Simulation summary

Q: What does r2SCAN+rVV10 give for the (001) surface plane of PSe in P2$_{1}$/c?
A: The E$_{surf}$ is 0.14 J/m².

Q: What does Boltzmann equation in r2SCAN, with Hg's mass set to 112.4 give for ordered Hg$_{0.5}$Cd$_{0.5}$Te in I$\bar{4}$2d (temperature: 300, mass of: Hg, mass: 112.4)?
A: The wave-like tunneling fraction of the lattice thermal conductivity at 300 K from the Boltzmann transport equation in r2SCAN with the mass of one element altered is 9.55 %, the four-phonon scattering fraction for heat-carrying modes at 300 K from the Boltzmann transport equation with r2SCAN and an altered atomic mass for one element is 36.4 %, the phonon MFP at 50% κ$_{L}$ accumulation at 300 K from the r2SCAN BTE with the atomic mass of one element modified is 38.4 nm, the κ$_{L}$ along a at 300 K (BTE, r2SCAN, one element's mass modified) is 1.21 W/m·K, the κ$_{L}$ along b at 300 K (r2SCAN, phonon BTE, modified mass for one element) is 1.21 W/m·K and the lattice thermal conductivity along the c axis at 300 K (BTE, r2SCAN, one element's mass modified) is 1.40 W/m·K.

Q: What does DFT-HSE06 give for ThPb$_{5}$K$_{3}$F$_{17}$ in P1?
A: The calculated VBM–CBM gap is 5.36 eV.

Task: estimate the DFT-r2SCAN result for full-Heusler TiRu$_{2}$Si.
Answer: mass per unit volume 8.72 g cm⁻³ and cohesive energy per atom 6.45 eV/atom

Task: estimate the phonons at Γ and the response to a field (r2SCAN+rVV10) result for In$_{4}$Se$_{3}$ in Pnnm (temperature: 600, bands: hse06, carriers: electrons, doping: 19).
Answer: ε$_{s}$ (AMSET input) 27.3 and effective energy of the polar optical phonons 15 meV

Q: What does DFT-r2SCAN give for the (001) surface plane of Ti$_{2}$HfO in Cmmm?
A: The E$_{surf}$ is 2.53 J/m².

Q: What does HSE06, on the structure from r2SCAN+U, of the electrons alone, at long wavelengths give for ferrotapiolite (Ta$_{2}$FeO$_{6}$)?
A: The refraction index is 2.205 and the birefringence is 0.096.
In the lab, it shows a refractive index of 2.27 (tapiolite, at 671 nm).

Task: estimate the DFT-PBEsol result for the (211) surface of Mg3Ag in Pm-3m.
Answer: vacuum work function 3.77 eV

Q: What does rev-vdW-DF2 give for CaSrSbI in R3m?
A: The formation energy per atom is -1.35 eV/atom.

Task: estimate the revTPSS result for AlInY$_{4}$Si$_{4}$ in P4/m.
Answer: formation energy per atom -0.81 eV/atom

Q: What does DFT-PBEsol give for Pd4SbAs3 in P-6m2?
A: The mass per unit volume is 8.97 g cm⁻³, the E$_{compound}$ − E$_{competing}$ phases is 78 meV atom⁻¹ and the Fermi-level density of states is 0.47 per eV per atom.

Task: estimate the optB86b-vdW result for GaBa$_{2}$N$_{2}$ in I4/mmm.
Answer: mass per unit volume 5.58 g cm⁻³, E$_{compound}$ − E$_{competing}$ phases 73 meV atom⁻¹ and Fermi-level density of states 0.43 per eV per atom

Q: What does DFT-r2SCAN give for ScCrS3 in P6322?
A: The DOS effective mass of electrons m$_{de}$ is 7.70 m0, the valence-band DOS effective mass is 0.76 m0, the smallest vertical gap to the next band up among states near the conduction band edge is 0.00 eV, the electron effective mass in the lightest direction is 1.28 m0, the heaviest principal electron mass is 3.46 m0 and the energy separation between the CBM and the opposite-spin conduction band edge is 0.00 eV.

Q: What does DFT-r2SCAN give for CuNiDySi$_{2}$ in I$\bar{4}$m2?
A: The formation energy per atom is -0.76 eV/atom.

Q: What does HSE06, with r2SCAN's spin-orbit correction give for Ga2GeSbAs in Imm2 (wavelength: 850, thickness: 800, diameter: 10, bias: 2.8, gap: HSE06, bands: hse06)?
A: The calculated photodiode E$_{g}$ is 0.58 eV.

Task: estimate the r2SCAN+U result for PdCuO$_{2}$ in Pmmm.
Answer: K$_{0}$ 172 GPa

Task: estimate the r2SCAN+rVV10 result for Na2SnSCl2 in Imm2.
Answer: formation energy per atom -1.51 eV/atom

Task: estimate the r2SCAN with the coupling to phonons result for PdNiLiSb in P4/nmm.
Answer: electronic specific heat coefficient γ calculated with r2SCAN 6.46 mJ/(mol K²)

Q: What does r2SCAN+rVV10 give for Ga$_{2}$AuAgTe$_{4}$ in I$\bar{4}$ (temperature: 300)?
A: The r2SCAN Boltzmann-transport lattice thermal conductivity κ$_{l}$ along the best-conducting direction at 300 K is 0.58 W/m·K, the mean κ$_{lat}$ at 300 K with no phonon–isotope scattering (r2SCAN phonon BTE) is 0.56 W/m·K, the relative weight of four-phonon processes in the scattering of heat-conducting phonons at 300 K (r2SCAN Boltzmann transport) is 33.4 %, the MFP below which phonons contribute 50% of κ$_{lat}$ at 300 K (r²SCAN, BTE) is 6.9 nm, the phononic thermal conductivity κ$_{ph}$ parallel to the crystallographic a axis at 300 K from the BTE at the r2SCAN level is 0.58 W/m·K and the κ$_{ph}$(300 K) parallel to b from the Peierls–Boltzmann equation at the r²SCAN level is 0.58 W/m·K.

Task: estimate the r2SCAN, from the optical spectrum result for PtIr$_{2}$Ni$_{2}$ in C2/m (wavelength: 633, thickness: 10).
Answer: ω$_{p}$,intra 3.11 eV

Task: estimate the DFT-r2SCAN result for SnCd$_{2}$GeP$_{4}$ in I$\bar{4}$.
Answer: net spin moment 0.00 μB per atom

Q: What does HSE06 with spin-orbit coupling where it matters, at 300 K give for BeGaNS in P3m1?
A: The electron density-of-states effective mass (HSE06) is 0.42 m0.

Task: estimate the r2SCANh result for Zn$_{3}$Ge$_{2}$As$_{4}$P$_{2}$H$_{4}$ in I$\bar{4}$2d.
Answer: average volume per atom 18.2 Å³ per atom

Q: What does Boltzmann equation in r2SCAN, with Se's mass set to 32.1 give for RuSe2 in Pa-3 (temperature: 300, mass of: Se, mass: 32.1)?
A: The average lattice thermal conductivity at 300 K (BTE, r2SCAN) with the atomic mass of one element changed is 25.67 W/m·K, the lattice thermal conductivity along the most conductive direction at 300 K (BTE, r2SCAN, atomic mass of one element changed) is 25.67 W/m·K, the smallest principal component of the lattice thermal conductivity tensor at 300 K from the Boltzmann transport equation with r²SCAN and a modified mass for one element is 25.67 W/m·K, the r2SCAN-BTE phonon thermal conductivity anisotropy factor (highest/lowest direction) at 300 K after changing the atomic mass of one element is 1.00, the orientationally averaged lattice thermal conductivity κ$_{l}$ at 300 K with monoisotopic elements and mass substitution on one species (Peierls–Boltzmann equation, r2SCAN) is 28.53 W/m·K and the mean relative phonon linewidth at 300 K (BTE, r2SCAN, one element's mass changed) is 0.30 %.

Q: What does r2SCAN+rVV10 give for B$_{2}$AsP in R3m?
A: The calculated VBM–CBM gap is 1.23 eV.

Q: What does DFT-HSE06 give for Nb$_{4}$TiZr$_{3}$O$_{12}$N$_{4}$ in P1?
A: The calculated VBM–CBM gap is 3.13 eV.

Task: estimate the DFT-r2SCAN result for ScHTe in P$\bar{6}$m2.
Answer: formation energy per atom -1.05 eV/atom

Task: estimate the r2SCAN+D4 result for TiGeTe3 in R3m.
Answer: formation energy per atom -0.51 eV/atom

Q: What does Boltzmann equation in r2SCAN+rVV10 give for Ga$_{2}$TlKTe$_{3}$ in C2/m?
A: The r2SCAN BTE coherent share of κ$_{lat}$ at 300 K is 25.98 %, the κ$_{L}$,max/κ$_{L}$,min at 300 K (r2SCAN, BTE) is 1.76, the lowest directional κ$_{L}$ at 300 K (r2SCAN, phonon BTE) is 0.40 W/m·K, the ⟨Γ/ω⟩ (phonon BTE, r2SCAN, 300 K) is 5.31 % and the r²SCAN+rVV10 κ$_{l}$,avg at T = 300 K is 0.53 W/m·K.

Q: What does r2SCANh give for Zn$_{7}$Hg$_{5}$S$_{12}$ in P2$_{1}$?
A: The formation energy per atom is -0.69 eV/atom.

Q: What does r2SCAN+rVV10 give for In$_{2}$HgTe$_{2}$ in P2$_{1}$/m?
A: The calculated VBM–CBM gap is 0.00 eV.

Task: estimate the DFT-PBEsol result for the (221) surface plane of Al$_{3}$Be in Pm$\bar{3}$m.
Answer: E$_{surf}$ 1.08 J/m²